Calculated properties

Crystal  Space group  Case  Theory  Remark  Result
V_O with added S near the a-SiO2/a-InGaZnO4 interface  -  0.8 angstroms inside the InGaZnO4 (amorphous) from interface 1  TASK  one site in one model; a metastable level in HSE06; the glass itself may hold the carrier; includes a wider rearrangement of the stack; the same calculation in HSE06 missed its lab check  transition level above valence band of amorphous InGaZnO4 (+3/+2) 0.74 eV
m-HfO2(001), aminated, with bridging NH2 and bridging OH densities of 3.8 and 3.8 per nm² respectively  -  band of the Hf-N stretch of NH bonded to three Hf (mixed with the antisymmetric Hf-O stretch of O bonded to three Hf; skeletal bend at Hf bonded to N and five O; the lower in wavenumber of 2 such; one mode per cell) at the reacting site after the step N-H* + HfCl4 → N-HfCl3* + HCl, 1.1 nm² surface cell  rev-vdW-DF2  the product may have lower forms  mean length of the stretching bonds 2.075 Å
VN  P-6m2  Ni migration by the vacancy mechanism, on V's site, paired with a vacancy of V  PBEsol on r2SCAN geometries  the same calculation in r2SCAN missed its lab check  activation energy of diffusion at a fixed vacancy concentration 2.03 eV
gas-phase dissociative ionization e⁻ + Hdmamp → dmamp + H⁺ + 2 e⁻  -  parent molecule: 1-dimethylamino-2-methyl-2-propanol, dmamp: 1-dimethylamino-2-methyl-2-propoxyl radical  CCSD(T)//ωB97X-D3(BJ)  -  thermochemical threshold energy at 0 K 18.16 eV
C_Si near the 4H-SiC(11-20)/SiO2 interface  -  4.8 Å into the amorphous SiO2 from interface 2, at a site bonded to 4 O, Fermi level at the VBM of 4H-SiC, against graphite and Si  r2SCAN  one site in one model; not checked against measurements  formation energy (charge 0) 6.44 eV
bare Cu(111)  -  surface Cu atom (bonded to 9 Cu, and to C of the adsorbate; level with the adsorbate-free surface's top heavy atom; one of 2 alike) beside intact adsorbed 3-hexyne, coverage 0.67 per nm²  PBEsol ΔSCF on r2SCAN+rVV10 geometries  its lab check passed, but had no case like this  core-level Cu 2p3/2 binding energy (from the Fermi level, calibrated to one measured line) 932.74 eV; core-level Cu 2p3/2 binding-energy shift (relative to the substrate's own line) -0.08 eV
unsupported (11-20)-oriented slab of 8 cation layers from the P-3m1 hexagonal polymorph of La2O3  -  hkl in the 3.9 × 3.9 × 6.1 Å cell setting, 2 HF/41 Å² adsorbed on each face  r2SCAN+rVV10  not checked against measurements; sensitive to the arrangement of H; the k-mesh can miss a band edge  electron affinity (from the bulk band edge, mean of both faces) 0.96 eV
the transition state of the gas-phase reaction MoCp2 + SiH3NHSiH3 → MoH(N(SiH3)2)Cp2  -  triplet path; second reactant: a molecular model of an imide bridge; surface modeled: silicon nitride  ωB97X-D3(BJ)  -  magnitude of the imaginary frequency 854 cm-1; total Hirshfeld charge on the first reactant's atoms 0.53 e; net spin population on the first reactant's atoms 1.76
monoclinic gallia  -  Be_Ga–Al_Ga center, charge 0, spin 1/2, on the Ga site with 4 O at a mean 1.84 Å and the Ga site with 6 O at a mean 2.00 Å, about C1 symmetry, nucleus: Ga with 6 O at 1.94 to 2.09 Å, 4.2 Å from the atom with the most spin  r2SCAN on HSE06 geometries  the isotropic part lacks core polarization; in a test radical the isotropic part was over 25% off the all-electron value  isotropic ⁶⁹Ga hyperfine coupling a -5.85 MHz; axial ⁶⁹Ga hyperfine coupling b (A∥ = a + 2b) 0.21 MHz
monoclinic zirconium oxide  -  Zn_Zr, M_tot = 1 μ_B at q = -1, M_tot = 0 μ_B at q = -2  HSE06  one charge is never the lowest (negative U); such energies were too low in their lab check  vertical emission energy if radiative (electron capture at charge -1) 2.76 eV
rearranged a-Si3N4 slab with NH2 and NH species  -  one impact of a neutral 25 eV Ne atom, θ = 0° from the surface normal, impact parameter b = 1.12 Å (N, depth 4.2 Å) and 0.41 Å (Si, depth 5.2 Å), T_slab = 0 K, depth = 0 at the topmost host atom, negative above  r2SCAN molecular dynamics  one trajectory, not a mean; a learned potential made the glass  kinetic energy of the slab (at 0.8 fs) 0.00 eV; kinetic energy of the slab (at 5 fs) 0.00 eV; kinetic energy of the slab (at 9.3 fs) 0.00 eV; kinetic energy of the slab (at 13.5 fs) 0.01 eV; kinetic energy of the slab (at 17.7 fs) 0.01 eV; kinetic energy of the slab (at 21.9 fs) 0.02 eV
gas-phase dissociative electron attachment e⁻ + Ta(NMe2)2 → Ta(NMe2)⁻ + NMe2  -  -  CCSD(T)//ωB97X-D3(BJ)  not checked against measurements  thermochemical threshold energy at 0 K 3.76 eV
cubic wolfram  Im-3m  iridium atoms randomly occupying tungsten lattice sites, c = 12.0/100 per lattice site  PBEsol  -  shortest distance from Ir to the nearest Ir 2.71 Å; shortest distance from Ir to the nearest W 2.53 Å; shortest distance from W to the nearest W 2.58 Å
Sb substituting for Si at the coincidence interface of tetragonal MoSi2(110) with Ru(0001)  -  one solute atom per 1.24 nm², matched at 7:19 surface cells, rotated by 4.2°, Ru strained by 1.6% and 1.3%  r2SCAN  not checked against measurements; an idealized interface, with no sites tried inside the Ru; the conductor would break within itself first  free-surface segregation energy from a substitutional site in bulk MoSi2 (negative if bound) (solute on the MoSi2 fracture surface) -2.59 eV
step Si2H6* + F* → SiH3SiH2* + HF* on Mo(321) with a preadsorbed F coverage of 10.8 nm⁻²  -  supercell area of 1.11 nm²  optB88-vdW//rev-vdW-DF2  the same calculation in rev-vdW-DF2 missed its lab check on clean surfaces' barriers; an adsorbed state may be short-lived; the barrier may be far too high, as the path may not begin at the reactant's lowest pose  reverse activation barrier from the separately adsorbed products 1.42 eV
the reaction H2O* + O* → 2 OH* on Hf/N-terminated HfN(100)  -  -  r2SCAN+rVV10//rev-vdW-DF2  the same calculation in rev-vdW-DF2 missed its lab check  activation barrier from the separately adsorbed reactants 0.26 eV
bare Ge(100) p(2×2) surface with tilted dimers  -  N atom (bonded to 2 C and Si) of intact adsorbed SiH(NMe2)3, θ = 0.78 nm⁻²  PBEsol ΔSCF on r2SCAN+rVV10 geometries  not checked against measurements  core-level N 1s binding-energy shift (relative to N bonded to 2 C and Si in gaseous SiH(NMe2)3) 0.95 eV
indium gallium zinc oxide  -  O knock-on, layered, Ga/Zn-ordered, axes b < a < c, PKA bonded to 1 Ga and 3 In, 182-atom supercell, 0 K, recoil ~3° off [-100], 28° from the closest bond direction, impact parameter 1.1 Å to the In atom 2.0 Å ahead, single trajectory, recoil energy 22.6 eV  RPBE on r2SCAN geometries  not checked against measurements; may be off, as a trajectory didn't conserve energy well; may depend on the k-points and the cell's size  potential energy over the perfect crystal's (at the trajectory's highest frame) 15.49 eV
lanthanum-substituted HfO2 in the ferroelectric o-phase (Pca21) with a cation doping level of 12.5%, a compensating vacancy concentration of 3.12% of O sites and sequential dopant filling of adjacent (001) cation layers  -  stress-free Hf28La4O62 supercell, lowest-barrier unconstrained polarization reversal pathway found in 32 f.u.  r2SCAN+rVV10  the polar phase is strongly distorted  volume per cation site (at the transition state) 34.72 Å³; computed band gap (at the transition state) 3.7 eV
surface obtained by adsorbing 9.3 HBr per nm² on the bare (111) face of bixbyite-structured Y2O3  -  1.94 nm² supercell  r2SCAN+rVV10  a rebuilt layer, which a real surface needn't reach; from a provisional projection  mean ICOHP of the intact back bonds to Y before the modification (surface O bonded to 1 H of the added atoms) -4.11 eV; mean ICOHP of the intact back bonds to Y after the modification (surface O bonded to 1 H of the added atoms) -2.81 eV
wurtzite gallium(III) nitride  P6_3mc  V_Ga–Ca_Ga center, M_tot = 2 μ_B at q = -2, M_tot = 1 μ_B at q = -3  HSE06 + one-dimensional multiphonon theory  one charge is never the lowest (negative U); the pair isn't bound at some charges; from an extrapolated curve; other routes probably dominate; such values missed their lab check badly, and real capture can be far faster  direct multiphonon capture cross-section at 300 K (hole capture at charge -3) 1.4e-23 cm²; direct multiphonon capture cross-section at 150 K (hole capture at charge -3) 6.4e-24 cm²; direct multiphonon capture cross-section at 450 K (hole capture at charge -3) 6.8e-23 cm²; direct multiphonon capture coefficient at 300 K (hole capture at charge -3) 1.4e-16 cm³/s; activation energy of the capture cross-section near 300 K (hole capture at charge -3) 0.07 eV
wurtzite aluminium nitride  P6_3mc  Zr_Al–Ti_Al center, charge -1, spin 1/2, about Cs symmetry, nucleus: N with 3 Al at 1.87 to 1.89 Å, 1 Ti at 2.09 Å and 1 Zr at 2.59 Å, 2.59 Å from the atom with the most spin  HSE06  the ground state is unsure; the sign means little, as η is near 1  quadrupole coupling eQVzz/h of ¹⁴N 0.80 MHz; field-gradient asymmetry η 0.90
hexagonal carborundum  P6_3mc  Ge_Si at the Si core of the vacancy-type Frank partial dislocation, 4H polytype, b = 1/4[0001], ξ along ⟨11-20⟩, faulted (0001) plane, lowest-energy core among those searched, 12.3 Å line length per defect  r2SCAN  this method missed its lab check in Si  binding energy to the dislocation (positive if they attract, charge 0) 0.41 eV
non-crystalline Ga-Zn oxide of metal composition Ga:Zn = 2:1  -  O atom (bonded to 2 Ga and 1 Zn; 3.57 Å from the defect) at an O vacancy (charge +2; the missing O was bonded to 3 Ga; nearest metals Ga at 1.9 Å, Ga at 1.9 Å, Ga at 2.1 Å, Ga at 3.2 Å and Zn at 3.5 Å)  HSE06 on r2SCAN geometries  such values missed their lab check; a learned potential made the glass; includes a lasting rearrangement of the glass  quadrupole coupling C_Q of ¹⁷O 5.26 MHz
non-crystalline In-Zn oxide of metal composition In:Zn = 2:1  -  O atom (neighbours In at 2.06 Å (which has 5 O), In at 2.12 Å (5 O), In at 2.20 Å (6 O); 2.85 Å from the defect) at interstitial H (charge -1; as H on metal; nearest metals In at 2.0 Å, In at 2.1 Å, In at 2.8 Å, In at 3.0 Å and Zn at 3.0 Å)  LAK ΔSCF on r2SCAN geometries  not checked against measurements; a learned potential made the glass; usually not the lowest form at this charge; includes a lasting rearrangement of the glass; without the cell's charged background, about 0.2 eV higher per unit of positive charge  core-level O 1s binding-energy shift (relative to its element's mean in the defect-free film) -0.43 eV
organosilicate glass (SiCOH) with one methyl group to each Si (modelled as Si22C22O33H66)  -  reaction Si-O + H2S → Si-SH + H-O of one molecule with one Si-O bond, at one 1.65 Å bond picked for a low product, with the attacked Si bonded to 3 O and 1 C, and the leaving O to 2 Si at an angle of 128° to the bond  r2SCAN+rVV10  the glass is a bond-switching model; rough, as the saddle's unstable mode wasn't resolved  zero-point correction to the transition-state energy (relative to the free gas and the empty glass) 0.09 eV
parallel bilayer of Sb2Te3 sliding from AbCaB CaBcA to AbCaB AbCaB stacking  -  site letters run upward through the stack, cations lowercase and anions uppercase  r2SCAN+rVV10  not checked against measurements  interlayer binding energy (in AbCaB CaBcA stacking) 20.41 meV/Å²; sliding barrier (out of AbCaB CaBcA stacking) 39.79 meV per unit cell; sliding barrier per area (out of AbCaB CaBcA stacking) 2.528 meV/Å²; sliding barrier (out of AbCaB AbCaB stacking) 15.55 meV per unit cell; peak interlayer shear stress (out of AbCaB CaBcA stacking) 480 MPa
surface reaction CHCCHCHCCH2C(ads) + O(ads) → CCH2CCHCHCC(ads) + OH(ads) on Ir(100)  -  -  rev-vdW-DF2  -  C-H distance in the transition state (breaking bond) 1.39 Å; H-O distance in the transition state (forming bond) 1.26 Å; magnitude of the transition state's imaginary frequency (rigid slab) 1501 cm-1; net Bader charge on the adsorbate in the transition state -1.35 e; zero-point correction to the forward barrier -0.14 eV
rhombohedral LaAlO3  R-3c  Si on La's site  DD-RSH-CAM  r2SCAN misplaces the host's 4f levels; the host's gap may be too wide; this method missed its lab check  transition level above valence band (+1/-1) 4.38 eV; transition level below conduction band (+1/-1) 2.04 eV
gaseous AlCl(NCO)  -  name: chloro(isocyanato)aluminium  G0W0@ωB97X-D3(BJ)//ωB97X-D3(BJ)  not checked against measurements  binding energy of occupied level 1 (counted from the highest, with levels of like energy grouped) 9.1 eV; binding energy of occupied level 2 (counted from the highest, with levels of like energy grouped) 11.6 eV; binding energy of occupied level 3 (counted from the highest, with levels of like energy grouped) 12.5 eV; binding energy of occupied level 4 (counted from the highest, with levels of like energy grouped) 14.0 eV; binding energy of occupied level 5 (counted from the highest, with levels of like energy grouped) 14.4 eV; binding energy of occupied level 6 (counted from the highest, with levels of like energy grouped) 16.1 eV
hydroxylated α-cristobalite SiO2(101) (single silanols, 4.9 OH/nm²)  -  reaction O-SiH2(NEt2)* + H2O2 → O-SiH2(OOH)* + HNEt2 (co-reactant's ligand exchange; following O-H* + SiH2(NEt2)2 → O-SiH2(NEt2)* + HNEt2; the grafted Si is bonded to one O of the surface), cell area 1.63 nm²  r2SCAN+rVV10  not checked against measurements  adsorption energy before reaction (negative if bound) -0.64 eV; reaction energy (from the separated reactants to the separated products, at the best site found) -0.43 eV
1L-WS2  -  one impact of a neutral 5 eV H atom, θ = 0°, impact parameters 0.49 Å to the topmost S and 1.42 Å to W 1.6 Å below the top, T = 0 K, depth z positive into the slab from the highest host atom, z < 0 above it  r2SCAN molecular dynamics  one trajectory, not a mean  gain in potential energy (at 0.3 fs) -0.03 eV; gain in potential energy (at 2.3 fs) -0.04 eV; gain in potential energy (at 4.3 fs) -0.04 eV; gain in potential energy (at 6.4 fs) 0.60 eV; gain in potential energy (at 7.8 fs) 3.53 eV; gain in potential energy (at 9.2 fs) 0.31 eV